DFT results

Within r²SCAN, ordered HgGe0.5Si0.5As2 [I-4] is found to have a free path beyond which half of the heat is carried at 300 K by the Boltzmann equation in r2SCAN of 19.2 nm and a share of the heat-carrying phonons' scattering that is by four-phonon collisions at 300 K by the Boltzmann equation in r2SCAN of 31.4 %.
Within r²SCAN, CdMoN2 [P63/mmc] is found to have a free path beyond which half of the heat is carried at 300 K by the Boltzmann equation in r2SCAN of 16.3 nm, a share of the heat-carrying phonons' scattering that is by four-phonon collisions at 300 K by the Boltzmann equation in r2SCAN of 8.4 % and a share of the lattice thermal conductivity in r2SCAN at 300 K that is left in grains of 50 nm of 69.3 %.
Ca6Al2O [C2/m] was studied in r²SCAN, where its free path beyond which half of the heat is carried at 300 K by the Boltzmann equation in r2SCAN equals 6.0 nm and its share of the heat-carrying phonons' scattering that is by four-phonon collisions at 300 K by the Boltzmann equation in r2SCAN equals 14.8 %.
Y2CS [R-3m] was studied in r2SCAN+rVV10, where its free path beyond which half of the heat is carried at 300 K by the Boltzmann equation in r2SCAN equals 35.2 nm and its share of the heat-carrying phonons' scattering that is by four-phonon collisions at 300 K by the Boltzmann equation in r2SCAN equals 5.2 %.
Within r2SCAN+rVV10, CuGeAsTe [R3m] is found to have a free path beyond which half of the heat is carried at 300 K by the Boltzmann equation in r2SCAN of 65.0 nm and a share of the heat-carrying phonons' scattering that is by four-phonon collisions at 300 K by the Boltzmann equation in r2SCAN of 12.0 %.
Within r2SCAN+rVV10, Ga2BiAs [I-42d] is found to have a free path beyond which half of the heat is carried at 300 K by the Boltzmann equation in r2SCAN of 307.6 nm and a share of the heat-carrying phonons' scattering that is by four-phonon collisions at 300 K by the Boltzmann equation in r2SCAN of 10.1 %.
Within r²SCAN, SrAs2P [C2/m] is found to have a free path beyond which half of the heat is carried at 300 K by the Boltzmann equation in r2SCAN of 19.1 nm and a share of the heat-carrying phonons' scattering that is by four-phonon collisions at 300 K by the Boltzmann equation in r2SCAN of 8.5 %.
Within r²SCAN, calcium gallate [P21/c] is found to have a free path beyond which half of the heat is carried at 300 K by the Boltzmann equation in r2SCAN of 29.9 nm and a share of the heat-carrying phonons' scattering that is by four-phonon collisions at 300 K by the Boltzmann equation in r2SCAN of 14.9 %.
Within r2SCAN+rVV10, BeCdPb2As4 [I-42m] is found to have a free path beyond which half of the heat is carried at 300 K by the Boltzmann equation in r2SCAN of 175.8 nm and a share of the heat-carrying phonons' scattering that is by four-phonon collisions at 300 K by the Boltzmann equation in r2SCAN of 15.8 %.
Within r²SCAN, Zn3TeO6 [C2/c] is found to have a free path beyond which half of the heat is carried at 300 K by the Boltzmann equation in r2SCAN of 38.9 nm and a share of the heat-carrying phonons' scattering that is by four-phonon collisions at 300 K by the Boltzmann equation in r2SCAN of 15.5 %.
Hf7B6CN2 [Cmmm] was studied in r²SCAN, where its free path beyond which half of the heat is carried at 300 K by the Boltzmann equation in r2SCAN equals 68.8 nm and its share of the heat-carrying phonons' scattering that is by four-phonon collisions at 300 K by the Boltzmann equation in r2SCAN equals 9.5 %.
Within r2SCAN+rVV10, CuCd2GaSe2S2 [Cm] is found to have a free path beyond which half of the heat is carried at 300 K by the Boltzmann equation in r2SCAN of 18.9 nm and a share of the heat-carrying phonons' scattering that is by four-phonon collisions at 300 K by the Boltzmann equation in r2SCAN of 27.5 %.
Within r²SCAN, NdAlGe [I41md] is found to have a free path beyond which half of the heat is carried at 300 K by the Boltzmann equation in r2SCAN of 54.0 nm and a share of the heat-carrying phonons' scattering that is by four-phonon collisions at 300 K by the Boltzmann equation in r2SCAN of 9.0 %.
Within r²SCAN, LiN [Immm] is found to have a free path beyond which half of the heat is carried at 300 K by the Boltzmann equation in r2SCAN of 19.7 nm and a share of the heat-carrying phonons' scattering that is by four-phonon collisions at 300 K by the Boltzmann equation in r2SCAN of 8.0 %.
NdScTe3 [Cmcm] was studied in r2SCAN+rVV10, where its free path beyond which half of the heat is carried at 300 K by the Boltzmann equation in r2SCAN equals 10.5 nm and its share of the heat-carrying phonons' scattering that is by four-phonon collisions at 300 K by the Boltzmann equation in r2SCAN equals 10.9 %.
Within r²SCAN, calcite-type VBO3 [R-3c] is found to have a free path beyond which half of the heat is carried at 300 K by the Boltzmann equation in r2SCAN of 41.1 nm and a share of the heat-carrying phonons' scattering that is by four-phonon collisions at 300 K by the Boltzmann equation in r2SCAN of 3.2 %.
CdMnGa4S8 [P-4] was studied in r2SCAN+rVV10, where its free path beyond which half of the heat is carried at 300 K by the Boltzmann equation in r2SCAN equals 142.7 nm and its share of the heat-carrying phonons' scattering that is by four-phonon collisions at 300 K by the Boltzmann equation in r2SCAN equals 10.0 %.
1T-palladium diselenide was studied in r2SCAN+rVV10, where its free path beyond which half of the heat is carried at 300 K by the Boltzmann equation in r2SCAN equals 35.3 nm and its share of the heat-carrying phonons' scattering that is by four-phonon collisions at 300 K by the Boltzmann equation in r2SCAN equals 6.3 %.
Within r²SCAN, α-strontium pyrovanadate [P-1] is found to have a free path beyond which half of the heat is carried at 300 K by the Boltzmann equation in r2SCAN of 5.4 nm and a share of the heat-carrying phonons' scattering that is by four-phonon collisions at 300 K by the Boltzmann equation in r2SCAN of 14.5 %.
Within r2SCAN+rVV10, In2SnSe [I-42d] is found to have a free path beyond which half of the heat is carried at 300 K by the Boltzmann equation in r2SCAN of 98.1 nm and a share of the heat-carrying phonons' scattering that is by four-phonon collisions at 300 K by the Boltzmann equation in r2SCAN of 20.3 %.
Within r2SCAN+rVV10, CuSc2Se4 [Fd-3m] is found to have a free path beyond which half of the heat is carried at 300 K by the Boltzmann equation in r2SCAN of 69.0 nm and a share of the heat-carrying phonons' scattering that is by four-phonon collisions at 300 K by the Boltzmann equation in r2SCAN of 9.0 %.
In4Sb3P [Pmm2] was studied in r²SCAN, where its free path beyond which half of the heat is carried at 300 K by the Boltzmann equation in r2SCAN equals 290.2 nm and its share of the heat-carrying phonons' scattering that is by four-phonon collisions at 300 K by the Boltzmann equation in r2SCAN equals 17.2 %.
Within r²SCAN, NiPtF6 [R-3] is found to have a free path beyond which half of the heat is carried at 300 K by the Boltzmann equation in r2SCAN of 38.6 nm and a share of the heat-carrying phonons' scattering that is by four-phonon collisions at 300 K by the Boltzmann equation in r2SCAN of 7.0 %.
Sc2GeO5 [C2/c] was studied in r²SCAN, where its free path beyond which half of the heat is carried at 300 K by the Boltzmann equation in r2SCAN equals 82.1 nm and its share of the heat-carrying phonons' scattering that is by four-phonon collisions at 300 K by the Boltzmann equation in r2SCAN equals 3.1 %.
Within r²SCAN, K3LiIrO4 [C2/c] is found to have a free path beyond which half of the heat is carried at 300 K by the Boltzmann equation in r2SCAN of 9.1 nm and a share of the heat-carrying phonons' scattering that is by four-phonon collisions at 300 K by the Boltzmann equation in r2SCAN of 19.9 %.
Within r2SCAN+rVV10, GeSb2Se4 [R3m] is found to have a free path beyond which half of the heat is carried at 300 K by the Boltzmann equation in r2SCAN of 6.5 nm, a mean lattice thermal conductivity with one isotope of each element at 300 K by the Boltzmann equation in r2SCAN of 1.35 W/(m K), a share of the heat-carrying phonons' scattering that is by four-phonon collisions at 300 K by the Boltzmann equation in r2SCAN of 9.4 % and a lattice thermal conductivity in its best direction at 300 K by the Boltzmann equation in r2SCAN of 1.79 W/(m K).
Within r2SCAN+rVV10, Hg2CdTe3 [Cc] is found to have a free path beyond which half of the heat is carried at 300 K by the Boltzmann equation in r2SCAN of 17.4 nm, a share of the heat-carrying phonons' scattering that is by four-phonon collisions at 300 K by the Boltzmann equation in r2SCAN of 43.6 % and a rise in the lattice thermal conductivity in r2SCAN with dispersion forces at 300 K with one isotope of each element of 0.1 %.
Within r²SCAN, Cs2MnTe2 [Ibam] is found to have a free path beyond which half of the heat is carried at 300 K by the Boltzmann equation in r2SCAN of 13.7 nm and a share of the heat-carrying phonons' scattering that is by four-phonon collisions at 300 K by the Boltzmann equation in r2SCAN of 13.1 %.
Within r²SCAN, Mn2ScO6 [P-31m] is found to have a free path beyond which half of the heat is carried at 300 K by the Boltzmann equation in r2SCAN of 31.0 nm and a share of the heat-carrying phonons' scattering that is by four-phonon collisions at 300 K by the Boltzmann equation in r2SCAN of 3.2 %.
CuHg2InSe4 [Cm] was studied in r²SCAN, where its free path beyond which half of the heat is carried at 300 K by the Boltzmann equation in r2SCAN equals 6.3 nm and its share of the heat-carrying phonons' scattering that is by four-phonon collisions at 300 K by the Boltzmann equation in r2SCAN equals 33.9 %.
Within r²SCAN, LiLa2OsO6 [P21/c] is found to have a free path beyond which half of the heat is carried at 300 K by the Boltzmann equation in r2SCAN of 38.2 nm and a share of the heat-carrying phonons' scattering that is by four-phonon collisions at 300 K by the Boltzmann equation in r2SCAN of 5.0 %.
GdAgTe2 [P-421m] was studied in r²SCAN, where its free path beyond which half of the heat is carried at 300 K by the Boltzmann equation in r2SCAN equals 25.0 nm, its share of the heat-carrying phonons' scattering that is by four-phonon collisions at 300 K by the Boltzmann equation in r2SCAN equals 12.2 % and its share of the lattice thermal conductivity in r2SCAN at 300 K that is left in grains of 50 nm equals 66.1 %.